- SiO2 on Si(110) (model 2), O atom (bonded to 2 Si at 1.63 Å with an angle of 151°; 3.5 Å from the defect's centre; 0.1 Å into the amorphous SiO2 from the interface) at a Si dangling bond (backed by three Si, a centre of the Pb family) (charge +1; 1.5 Å into the Si from the interface) in a stack: HSE06 ΔSCF (remark: atoms' shifts narrowly missed their lab check; one small model of the interface) O 1s core-electron binding energy shift (ΔCEBE), zeroed at the interior average of the amorphous SiO2 film without the defect -0.55 eV
- In-Zn-O in the amorphous phase (In:Zn at. ratio 1:3), Zn atom (bonded to 4 O; 3.91 Å from the defect) at interstitial H (charge +1; as a hydroxyl; nearest metals Zn at 2.4 Å, Zn at 2.5 Å, Zn at 2.6 Å, In at 2.7 Å and Zn at 2.8 Å): r2SCAN meta-GGA (remark: not checked against measurements; a learned potential made the glass; includes a lasting rearrangement of the glass; without the cell's charged background, about 0.2 eV higher per unit of positive charge; with the core hole its sign may differ) Zn 1s XPS binding energy shift (initial-state approximation) referenced to the mean of all Zn sites in the defect-free film 0.06 eV, Zn 1s binding energy shift in the initial-state approximation, relative to the same atom without the defect 0.01 eV